| crystal | space group | theory | absorption of a small sphere in water (400 to 700 nm) [μm²/μm³] | absorption of a small sphere in water (700 to 1350 nm) [μm²/μm³] |
|---|---|---|---|---|
| Nb4VSn2 | #166 | r²SCAN | 10 | 3.6 |
| Co2Pd6Cu | #187 | r²SCAN | 15 | 3.6 |
| Nb5Ge3B | #193 | r²SCAN | 14 | 4.8 |
| Sr4IrAu | #123 | r²SCAN | 39 | 5.9 |
| Y2MgGa3 | #69 | r²SCAN | 13 | 5.9 |
| Sc2AlGe2 | Immm | r²SCAN | 13 | 4.8 |
| Y2IrGa | #123 | r²SCAN | 15 | 7.1 |
| YSc5As6 | #12 | r²SCAN | 12 | 3.7 |
| BaCa5Zn6 | #65 | r²SCAN | 33 | 6.9 |
| La2PdCu | #11 | r²SCAN | 23 | 6.5 |
| La4SbPSe2 | #10 | r2SCAN+rVV10 | 9.9 | 19 |
| Ti2MnFe3 | #194 | r²SCAN | 12 | 3.5 |
| TaNb12Rh3 | Pmmm | r²SCAN | 9.9 | 2.7 |
| LaPdPt2Ga2 | #164 | r²SCAN | 22 | 4.5 |
| EuAuP | #194 | r²SCAN | 12 | 5.5 |
| La2ScPt4Sn3 | #115 | r²SCAN | 18 | 8.0 |